Mn2PS6 (space group P-31m, trigonal)
functional: r2SCAN+rVV10
electrons per atom (filled shells, Mn 3d): 5.4
band centre from the valence band top (filled shells, Mn 3d): -3.72 eV
electrons per atom (filled shells, P 3p): 2.8
electrons per atom (filled shells, S 3p): 4.5
band centre from the valence band top (filled shells, S 3p): -3.78 eV

V-W-Fe compound V5W4Fe (space group P4/mmm, tetragonal)
functional: r2SCAN meta-GGA
electrons per atom (filled shells, V 3d): 3.9
band centre from the Fermi level (filled shells, V 3d): -1.78 eV
electrons per atom (filled shells, W 5d): 5.1
band centre from the Fermi level (filled shells, W 5d): -2.29 eV
electrons per atom (filled shells, Fe 3d): 6.7
band centre from the Fermi level (filled shells, Fe 3d): -2.75 eV

(NH4)4Rh(NO3)Cl6 (space group R32)
functional: r2SCAN+rVV10
electrons per atom (filled shells, H 1s): 0.5
band centre from the valence band top (filled shells, H 1s): -8.34 eV
electrons per atom (filled shells, Cl 3p): 5.5
band centre from the valence band top (filled shells, Cl 3p): -2.28 eV

La2InGa4Al3 (space group P-4m2)
functional: r2SCAN meta-GGA
electrons per atom (filled shells, La 5d): 2.1
band centre from the Fermi level (filled shells, La 5d): -2.83 eV
electrons per atom (filled shells, La 4f): 0.2
band centre from the Fermi level (filled shells, La 4f): -1.46 eV
electrons per atom (filled shells, In 5s): 1.0
band centre from the Fermi level (filled shells, In 5s): -6.54 eV

Tl2Zn(H2P2O7)2·2H2O (space group P-1, triclinic)
functional: r2SCAN meta-GGA
electrons per atom (filled shells, Tl 6s): 2.0
band centre from the valence band top (filled shells, Tl 6s): -1.81 eV
electrons per atom (filled shells, Tl 6p): 0.4
band centre from the valence band top (filled shells, Tl 6p): -2.82 eV
electrons per atom (filled shells, Zn 3d): 10
band centre from the valence band top (filled shells, Zn 3d): -3.20 eV

fcc cesium
functional: r2SCAN meta-GGA
electrons per atom (filled shells, Cs 5p): 6.0
band centre from the Fermi level (filled shells, Cs 5p): -11.28 eV

cesium sodium hexacyanocobaltate(III) (Cs2NaCo(CN)6) (space group P21/c, monoclinic)
functional: r2SCAN meta-GGA
electrons per atom (filled shells, N 2p): 3.6
band centre from the valence band top (filled shells, N 2p): -1.90 eV

LiCeNi4 (space group F-43m)
functional: r2SCAN meta-GGA
electrons per atom (filled shells, Ce 5d): 3.1
band centre from the Fermi level (filled shells, Ce 5d): -2.68 eV
electrons per atom (filled shells, Ce 4f): 1.0
band centre from the Fermi level (filled shells, Ce 4f): -1.26 eV
electrons per atom (filled shells, Ni 3d): 8.8
band centre from the Fermi level (filled shells, Ni 3d): -1.97 eV

Sr-Rh-Pt-In compound Sr2RhPtIn4 (space group Amm2, orthorhombic)
functional: r2SCAN meta-GGA
electrons per atom (filled shells, In 5p): 2.3
band centre from the Fermi level (filled shells, In 5p): -2.62 eV

Yb-Pt compound YbPt3 (space group Pm-3m, cubic)
functional: r2SCAN meta-GGA
electrons per atom (filled shells, Yb 5d): 2.4
band centre from the Fermi level (filled shells, Yb 5d): -3.57 eV
electrons per atom (filled shells, Yb 4f): 13.3
band centre from the Fermi level (filled shells, Yb 4f): -1.01 eV
electrons per atom (filled shells, Pt 5d): 8.9
band centre from the Fermi level (filled shells, Pt 5d): -3.02 eV

Tl6PaCl12 (space group R-3)
functional: r2SCAN+rVV10
electrons per atom (filled shells, Cl 3p): 5.3
band centre from the Fermi level (filled shells, Cl 3p): -2.39 eV

La-Co-Sn compound La3CoSn2 (space group Pnma, orthorhombic)
functional: r2SCAN meta-GGA
electrons per atom (filled shells, Sn 5s): 1.4
band centre from the Fermi level (filled shells, Sn 5s): -7.19 eV
electrons per atom (filled shells, Sn 5p): 3.0
band centre from the Fermi level (filled shells, Sn 5p): -1.78 eV

Ti-Rh-Ga compound Ti4RhGa3 (space group P4/mmm, tetragonal)
functional: r2SCAN meta-GGA
electrons per atom (filled shells, Ti 3d): 2.9
band centre from the Fermi level (filled shells, Ti 3d): -1.90 eV
electrons per atom (filled shells, Rh 4d): 8.3
band centre from the Fermi level (filled shells, Rh 4d): -3.32 eV
electrons per atom (filled shells, Ga 4s): 1.2
band centre from the Fermi level (filled shells, Ga 4s): -7.21 eV

Fr2NaTlF6 (francium sodium thallium fluoride) (space group Fm-3m, cubic)
functional: r2SCAN meta-GGA
electrons per atom (filled shells, Tl 6s): 0.7
band centre from the valence band top (filled shells, Tl 6s): -4.13 eV
electrons per atom (filled shells, Tl 6p): 0.6
band centre from the valence band top (filled shells, Tl 6p): -2.36 eV
electrons per atom (filled shells, F 2p): 5.7
band centre from the valence band top (filled shells, F 2p): -0.81 eV

La6PtAu2N (lanthanum platinum gold nitride) (space group P21/c, monoclinic)
functional: r2SCAN meta-GGA
electrons per atom (filled shells, La 5d): 2.0
band centre from the Fermi level (filled shells, La 5d): -1.91 eV
electrons per atom (filled shells, La 4f): 0.2
band centre from the Fermi level (filled shells, La 4f): -2.12 eV
electrons per atom (filled shells, Pt 5d): 8.9
band centre from the Fermi level (filled shells, Pt 5d): -3.86 eV

Cs2RbAg3Sb2 (cesium rubidium silver antimonide) (space group R-3m, rhombohedral)
functional: r2SCAN+rVV10
electrons per atom (filled shells, Cs 5p): 6.0
band centre from the valence band top (filled shells, Cs 5p): -8.99 eV
electrons per atom (filled shells, Rb 4p): 6.0
band centre from the valence band top (filled shells, Rb 4p): -12.22 eV
electrons per atom (filled shells, Ag 4d): 9.9
band centre from the valence band top (filled shells, Ag 4d): -3.81 eV

Ca-La-Y-Ru compound CaLa2YRu (space group P4/mmm, tetragonal)
functional: r2SCAN meta-GGA
electrons per atom (filled shells, Ru 4d): 7.5
band centre from the Fermi level (filled shells, Ru 4d): -2.39 eV

Cs-K-Ca-Bi compound CsKCa2Bi2 (space group P4mm, tetragonal)
functional: r2SCAN+rVV10
electrons per atom (filled shells, Bi 6p): 4.9
band centre from the valence band top (filled shells, Bi 6p): -0.53 eV

D022 vanadium trialuminide (space group I4/mmm, tetragonal)
functional: r2SCAN meta-GGA
electrons per atom (filled shells, V 3d): 4.2
band centre from the Fermi level (filled shells, V 3d): -1.50 eV
electrons per atom (filled shells, Al 3p): 2.2
band centre from the Fermi level (filled shells, Al 3p): -4.06 eV

BiNiO3 (space group R3)
functional: r2SCAN+U
electrons per atom (filled shells, O 2p): 5.0
band centre from the Fermi level (filled shells, O 2p): -3.11 eV

Ba2RhAu3In4 (space group P-4m2)
functional: r2SCAN meta-GGA
electrons per atom (filled shells, Ba 5p): 6.0
band centre from the Fermi level (filled shells, Ba 5p): -13.69 eV
electrons per atom (filled shells, Rh 4d): 8.6
band centre from the Fermi level (filled shells, Rh 4d): -1.68 eV
electrons per atom (filled shells, Au 5d): 9.6
band centre from the Fermi level (filled shells, Au 5d): -4.77 eV

Pd3AuSb6Te2 (space group R-3, rhombohedral)
functional: r2SCAN meta-GGA
electrons per atom (filled shells, Sb 5p): 3.3
band centre from the Fermi level (filled shells, Sb 5p): -3.18 eV
electrons per atom (filled shells, Te 5s): 1.9
band centre from the Fermi level (filled shells, Te 5s): -11.99 eV
electrons per atom (filled shells, Te 5p): 4.0
band centre from the Fermi level (filled shells, Te 5p): -3.88 eV

Pt2Bi3Te (platinum bismuth telluride) (space group P-3m1, trigonal)
functional: r2SCAN+rVV10
electrons per atom (filled shells, Te 5s): 1.8
band centre from the Fermi level (filled shells, Te 5s): -11.92 eV
electrons per atom (filled shells, Te 5p): 4.1
band centre from the Fermi level (filled shells, Te 5p): -3.77 eV

Sc5S2 (space group C2/c)
functional: r2SCAN meta-GGA
electrons per atom (filled shells, Sc 3d): 1.9
band centre from the Fermi level (filled shells, Sc 3d): -1.43 eV
electrons per atom (filled shells, S 3p): 4.7
band centre from the Fermi level (filled shells, S 3p): -5.50 eV